| crystal | system | method | ZPE(adsorbed reactant state) − ZPE(separated reactants) [eV] |
|---|---|---|---|
| Ge(110) surface with each topmost Ge atom bonded to one H atom | etch step (*Ge)(*GeH)GeCl2 + HCl(g) → (*Ge)GeCl3 + *GeH2 (HCl breaking the Ge-Ge chain bond; once the site has reacted with 1 HCl), simulation box with 1.36 nm² in-plane area | r2SCAN+rVV10 | 0.04 |